Computed values

Compound & System & Functional & Remark & E$_{TS}$ − E$_{IS}$ [eV] & Transition-state energy vs. reactants at infinite separation [eV] \\
\hline
hydroxylated monoclinic HfO2(-111), with 2.3 terminal OH and 2.3 bridging OH per nm² & etch step *Hf + *OH + HF(g) → *Hf-F + H2O(g) (HF turning OH into H2O), 1.31 nm² cell & ωB97M-V//r²SCAN+rVV10 & not checked against measurements; a barrierless path may exist; a higher saddle may lie on the way; a lower path may exist; the saddle covers only a later part of the step & 0.05 & -1.49 \\